Mg2STe (#123), 8 GPa by GGA-PBEsol (remark: doubtful) => harmonic average of the effective mass of holes over crystal directions 0.352 m0
CsInCl2 (#63) by GGA-PBE => harmonic average of the effective mass of holes over crystal directions 0.731 m0
Sr2ZrSnO6 (#53) by optB86b-vdW (remark: doubtful) => harmonic average of the effective mass of holes over crystal directions 2.092 m0
manganese silicon nitride (MnSiN2) (#33), biaxially strained by +1% in the (010) plane by r²SCAN => harmonic average of the effective mass of holes over crystal directions 1.378 m0, max. atomic spin moment ms 4.274 Bohr magnetons, energy relative to the unstrained structure 2.159 meV atom⁻¹, ⟨σ∥⟩ (tension positive) 3.400 GPa
In2Ga2AlN5 (#44), biaxially strained by +1% in the (001) plane by GGA-PBEsol => harmonic average of the effective mass of holes over crystal directions 0.267 m0, energy relative to the unstrained structure 1.510 meV atom⁻¹, ⟨σ∥⟩ (tension positive) 1.971 GPa
SnSi7C8 (#6), biaxially strained by +1.5% in the (001) plane, cell otherwise fixed by GFN1-xTB (tight binding) => harmonic average of the effective mass of holes over crystal directions 1.176 m0, energy relative to the unstrained structure 7.937 meV atom⁻¹, ⟨σ∥⟩ (tension positive) 7.119 GPa
KMnCO3F (#187) by DFT-LDA (remark: not the ground state; doubtful) => harmonic average of the effective mass of holes over crystal directions 1.961 m0
MgO (Fm-3m), +2.4% biaxial strain in the (001) plane, other dimensions held by DFT-LDA => harmonic average of the effective mass of holes over crystal directions 0.828 m0, energy relative to the unstrained structure 12.25 meV atom⁻¹, ⟨σ∥⟩ (tension positive) 8.305 GPa
Sn3S4Se2, two-dimensional structure, uniaxial strain εyy = +1.5%, y in-plane and ⊥ shortest lattice vector by GLLB-SC => harmonic average of the effective mass of holes over crystal directions 0.429 m0
cadmium pyrovanadate (Cd2V2O7) (#12), biaxially strained by -3.6% in the (001) plane, cell otherwise fixed by GGA-PBEsol => harmonic average of the effective mass of holes over crystal directions 1.666 m0, energy relative to the unstrained structure 24.60 meV atom⁻¹, ⟨σ∥⟩ (tension positive) -7.913 GPa
Ba3ZrTi2O9 (#25), 2.5 GPa by GGA-PBEsol (remark: doubtful) => harmonic average of the effective mass of holes over crystal directions 1.265 m0
gamma-CuI (F-43m), +2% biaxial strain in the (111) plane, other dimensions held by RPBE+U => harmonic average of the effective mass of holes over crystal directions 0.569 m0, energy relative to the unstrained structure 4.475 meV atom⁻¹, ⟨σ∥⟩ (tension positive) 1.172 GPa; vs measured: unstrained CuI (γ, F-43m): hole mass 1.4 m_e
cubic cesium antimonide, +2.4% [110] uniaxial strain by DFT-LDA => harmonic average of the effective mass of holes over crystal directions 0.592 m0
PbSi9 (#82) by GGA-PBE => harmonic average of the effective mass of holes over crystal directions 0.198 m0
SnGeSiS6 (Cc), -3% biaxial strain in the (001) plane, other dimensions held by GGA-PBE (remark: doubtful) => harmonic average of the effective mass of holes over crystal directions 1.119 m0
LiYPCl (#160), biaxially strained by +2.25% in the (0001) plane, cell otherwise fixed by PBE+D3(BJ) (remark: doubtful) => harmonic average of the effective mass of holes over crystal directions 2.034 m0
Al4SnO8 (#12), biaxially strained by -0.75% in the (001) plane by GGA-PBEsol => harmonic average of the effective mass of holes over crystal directions 4.296 m0, energy relative to the unstrained structure 1.313 meV atom⁻¹, ⟨σ∥⟩ (tension positive) -2.609 GPa
Zn5S4Se (R3m), at 3 GPa by PBE+D4 => harmonic average of the effective mass of holes over crystal directions 0.402 m0
W2Mo2S3Se5 (#156), biaxially strained by -3% in the (0001) plane by GLLB-SC => harmonic average of the effective mass of holes over crystal directions 1.468 m0
MgSnBr6, sheet by GGA-PBE (remark: doubtful) => harmonic average of the effective mass of holes over crystal directions 2.458 m0
Pb3ZrHf2O9 (Pmm2) by r2SCAN+rVV10 (remark: doubtful) => harmonic average of the effective mass of holes over crystal directions 0.589 m0
ZrSi4C5 (I-4) by AM05 => harmonic average of the effective mass of holes over crystal directions 1.299 m0
RbBr2I (#123) by DFT-LDA (remark: doubtful) => harmonic average of the effective mass of holes over crystal directions 0.144 m0
MoSe2, sheet by GGA-PBEsol => harmonic average of the effective mass of holes over crystal directions 0.644 m0
GaAlN2 (#31) by DFT-LDA => harmonic average of the effective mass of holes over crystal directions 0.614 m0
CsPbCl2Br (#123) by GGA-PBE => harmonic average of the effective mass of holes over crystal directions 0.193 m0, Hill-averaged shear modulus GH 9.17 GPa, Young's modulus (Voigt–Reuss–Hill average) 23.94 GPa, elastic stiffness coefficient c11 48.71 GPa, elastic stiffness coefficient c12 8.12 GPa
HZO (HfZrO4) (#7), biaxially strained by +1.5% in the (100) plane, cell otherwise fixed by GGA-PBE => harmonic average of the effective mass of holes over crystal directions 2.041 m0, energy relative to the unstrained structure 5.974 meV atom⁻¹, ⟨σ∥⟩ (tension positive) 5.576 GPa
Ag2LiScCl6 (#225), 1.5 GPa by AM05 => harmonic average of the effective mass of holes over crystal directions 1.307 m0
Ga5AlP6 (#21), biaxially strained by +2.4% in the (001) plane, cell otherwise fixed by r²SCAN => harmonic average of the effective mass of holes over crystal directions 0.254 m0, energy relative to the unstrained structure 14.03 meV atom⁻¹, ⟨σ∥⟩ (tension positive) 4.381 GPa
SnSiO4 (#3), +2% [010] uniaxial strain by r²SCAN => harmonic average of the effective mass of holes over crystal directions 4.902 m0, energy relative to the unstrained structure 0.326 meV atom⁻¹, uniaxial tensile stress (negative in compression) 0.699 GPa
Mg2Zn3O5 (R-3m), at 3 GPa by GGA-PBE => harmonic average of the effective mass of holes over crystal directions 1.208 m0
WMo3S4Se4 (P3m1) by GFN1-xTB (tight binding) (remark: doubtful: it relaxed to a cell whose proportions differ from the given one's by over 8%) => harmonic average of the effective mass of holes over crystal directions 1.255 m0